Computed values

We ran SCAN on Pd<sub>2</sub>NiGa in P4/mmm and found that its volume is 13.4 Å³/atom. When Fe3IrSi4 in R3 is calculated with PBEsol, the volume is 11.4 Å³/atom. We ran PBE0@PBE on LiO<sub>4</sub>Cl in P4<sub>2</sub>/nmc and found that its calculated smallest direct gap is 8.374 eV. When YVO4 in I41/amd is calculated with mBJ, the electron effective mass is 1.57 m_e. We ran HSE06 on NbTe4 in P4/mcc (+0.75% uniaxial strain along [001]) and found that its calculated band gap is 0.00 eV. Experiment gives unstrained NbTe4 (P4/mcc) a band gap of 0 eV (metallic, no gap). When ZnSeO4 in I41/a (+1.5% uniaxial strain along [100]) is calculated with rev-vdW-DF2, the onset of strong absorption (10 per μm) is 3.481 eV, the reflectance at 589 nm is 14.22 %, the refractive index at 589 nm is 2.211, the extinction coefficient at 589 nm is 0.001, the refractive index at 193 nm is 2.118 and the extinction coefficient at 193 nm is 0.521. When Ti<sub>6</sub>In<sub>2</sub>O in Fm-3m is calculated with SevenNet-0 (machine-learned potential), the volume is 16.2 Å³/atom. When CoPd<sub>2</sub> in Immm ((001) plane strained biaxially by +0.75%) is calculated with r2SCAN, the calculated band gap is 0.00 eV.